DFT results

[DFT-r2SCAN] V2O5 (vanadium pentoxide) in Cc: net spin moment = 0.0 μ_B/atom
[DFT-r2SCAN] CaTe (calcium telluride) in P63/mmc: net spin moment = 0.0 μ_B/atom
[DFT-r2SCAN] Bi3GeVMoO12 in P2: net spin moment = 0.0 μ_B/atom
[DFT-r2SCAN] Ti2TaW2C5 in R-3m: net spin moment = 0.0 μ_B/atom
[DFT-r2SCAN] Ca3La2Th4Sb9 in Immm: net spin moment = 0.0 μ_B/atom
[r²SCAN+rVV10] LiAlS2 in P-4m2: net spin moment = 0.0 μ_B/atom
[DFT-r2SCAN] AgV4S8 in Cm: net spin moment = 0.4 μ_B/atom
[DFT-r2SCAN] Ni9Cu3Zn4N4 in Pm-3m: net spin moment = 0.0 μ_B/atom
[DFT-r2SCAN] Ni2N (dinickel nitride) in P42/mnm: net spin moment = 0.0 μ_B/atom
[r²SCAN0] NaSr4GdYAl(BO3)6 in P1 (remark: the magnetic order is undecided): net spin moment = 0.2 μ_B/atom
[r²SCAN+rVV10] GeSi3C4 in I-42m: net spin moment = 0.0 μ_B/atom
[r²SCAN+rVV10] LiPd2ScTe2 in P-4m2: net spin moment = 0.0 μ_B/atom
[LAK] Ge2SiP4 in I-42m: net spin moment = 0.0 μ_B/atom
[DFT-HSE06] kyanite-type Al2GeO5 in P-1: net spin moment = 0.0 μ_B/atom
[DFT-r2SCAN] CoGaAl2O6 in Cm: net spin moment = 0.0 μ_B/atom
[DFT-r2SCAN] Ti4Mo2Tc3 in P-3m1: net spin moment = 0.0 μ_B/atom
[DFT-r2SCAN] LuHfTaN4 in Cmc21: net spin moment = 0.0 μ_B/atom
[DFT-r2SCAN] NaSr2CoN3 in P21/m: net spin moment = 0.0 μ_B/atom
[DFT-r2SCAN] CaSe (calcium selenide) in R-3m: net spin moment = 0.0 μ_B/atom
[r²SCAN+U+rVV10] V2OF8 in Cc: net spin moment = 0.0 μ_B/atom
[DFT-r2SCAN] Ba2Ac3AsS4 in I4/mmm: net spin moment = 0.0 μ_B/atom
[DFT-r2SCAN] NaO in R-3m (remark: the magnetic order is undecided): net spin moment = 0.5 μ_B/atom
[DFT-HSE06] Zr2N2Se in I4/mmm: net spin moment = 0.0 μ_B/atom
[r²SCAN+rVV10] macedonite (lead titanate): net spin moment = 0.0 μ_B/atom